Simulation summary

* Rh(EtCp)(CO)2/purge/CH$_3$CH$_2$I/purge/H$_2$/purge sequence for thermal ALD of Rh on Rh(111), doses: 10 Pa for 2 s then 100 Pa for 10 s then 100 Pa for 10 s, with 5 s purges: a mean-field microkinetic model on optB88-vdW//rev-vdW-DF2 (worse than guessing on published processes) (remark: this model missed its lab check; the model has no sink for the precursor's carbon, so any that stays limits growth; self-limited growth) net Rh growth per cycle (100 °C) 0.23 atoms/nm², net Rh growth per cycle (400 °C) 22 atoms/nm²
* thermal ALD of RhSi on silicon-terminated RhSi(011) (MnP structure type, b < a < c) with Rh(CH$_2$CHCH$_2$)(CO)$_2$ as the precursor followed by Si$_2$H$_6$ as the co-reactant, doses: 10 Pa for 2 s then 100 Pa for 10 s, with 5 s purges: a mean-field microkinetic model on r2SCAN+rVV10//rev-vdW-DF2 (worse than guessing on published processes) (remark: this model missed its lab check; growth from the precursor alone may be false; the model has no sink for the precursor's carbon, so any that stays limits growth; self-limited growth, with solid C favoured) net Rh growth per cycle (300 °C) 4.0 atoms/nm², net Si growth per cycle (300 °C) 5.3 atoms/nm²